## BiSiAsO5 (P2_1)
HSE06 results
calculated bandgap energy: 4.99 eV

## Sr16Co7PtMo8O48 (P-1)
r²SCAN+U results
formation energy per atom: -2.46 eV atom⁻¹

## Mg8Hg2AlMoTe12 (P1)
r²SCAN+rVV10 results
largest atomic magnetic moment: 3.18 μB
saturation magnetisation μ_0M_s: 0.00 T
energetic preference for ferromagnetism over the lowest-lying alternative ordering: -3 meV per magnetic atom

## Rb4GeO3(O2) (P-1)
HSE06 results
calculated minimum vertical gap between the valence and conduction bands: 3.98 eV
calculated fundamental gap including spin–orbit effects: 3.95 eV
calculated density: 3.93 g/cm³
energy above the lowest-energy combination of other phases: 58 meV atom⁻¹

## BaBe12B (Fm-3c)
r²SCAN results
bulk elastic modulus: 96 GPa

## Rh3Au2Al4 (I4/mmm)
r²SCAN results
formation energy per atom: -0.86 eV atom⁻¹

## LiCu4Mg5(SO4)5F5 (P-1)
r²SCAN results
energy of the self-trapped hole level above the valence band maximum: 2.73 eV
self-trapping energy EST of a hole: 1.40 eV

## Y3Pd3Ga8 (Immm), (1 2 3) surface
r²SCAN results
E_vac − EF: 4.14 eV

## Mg34SiTe36 (P-4m2)
r²SCAN+rVV10 results
calculated bandgap energy: 1.18 eV

## IrBiSb (P2_1/c), interstitial H
r²SCAN, against HSE06's band edges results
formation energy of interstitial H⁺ with the Fermi level at the valence band maximum: 1.19 eV

## Li2NiO3 (C2/m)
r²SCAN+U results
magnetic moment per atom: 0.00 μ_B/atom

## Fe17Pt2 (Fmmm)
r²SCAN results
calculated density: 9.44 g/cm³
energy above the lowest-energy combination of other phases: 118 meV atom⁻¹
cohesive energy per atom: 4.77 eV atom⁻¹
DOS(EF): 0.72 per eV per atom

## Ba4Sr4Y4Al3SiO17N2F (Cm)
r²SCAN results
G: 69 GPa
Young's modulus (Y): 172 GPa

## InAlO3 (C2/m)
HSE06 results
calculated minimum vertical gap between the valence and conduction bands: 4.47 eV
calculated density: 5.36 g/cm³
energy above the lowest-energy combination of other phases: 33 meV atom⁻¹

## InAl3N4 (I-42m)
HSE06 results
calculated bandgap energy: 3.76 eV

## Sr3Ta2O8 (C2/c), (2 2 -1) surface
r²SCAN results
surface energy per unit area: 0.65 J m⁻²

## LiAg16Hg6RuSi8O32 (P1)
r²SCAN results
V/N: 13.9 Å3/atom

## Fe3GaSi2 (P6/mmm)
r²SCAN results
largest atomic magnetic moment: 2.02 μB
saturation magnetisation μ_0M_s: 0.00 T
unsigned degree of spin polarisation at EF: 0.00 %
energetic preference for ferromagnetism over the lowest-lying alternative ordering: -45 meV per magnetic atom

## dreyerite (BiVO4)
HSE06 results
calculated minimum vertical gap between the valence and conduction bands: 3.87 eV
calculated density: 6.28 g/cm³
energy above the lowest-energy combination of other phases: -62 meV atom⁻¹
experimental value: density = 6.25 g/cm³ (dreyerite, X-ray)

## cubic BaSnO3 (Pm-3m), (100) surface, against: water
HSE06, as a correction to r²SCAN+rVV10 results
remark: from the mean of two faces 2.0 eV apart
E_vac − E_VBM (HSE06): 5.68 eV
EA (HSE06): 3.03 eV
experimental value: BaSnO3 (Pm-3m): ionisation energy = 7.01 eV, electron affinity = 3.91 eV

## Ti12V24CuC30 (C2/m), treated as non-magnetic
r²SCAN results
V/N: 10.1 Å3/atom

## Ni26IrPt4AuGe30BAs (Pm), (0 1 1) surface, slab: large
r²SCAN results
H2O adsorption energy (r2SCAN): -0.40 eV
NH3 adsorption energy (r2SCAN): -1.18 eV
ΔEad(H2O) − ΔEad(NH3) from DFT with r²SCAN: 0.78 eV

## ThRu2Si2 (I4/mmm), (1 0 5) surface
r²SCAN results
surface energy per unit area: 1.88 J m⁻²

## Nb3SeS3 (P2_1/m), (0 0 1) surface
r²SCAN+rVV10 results
surface energy per unit area: 0.94 J m⁻²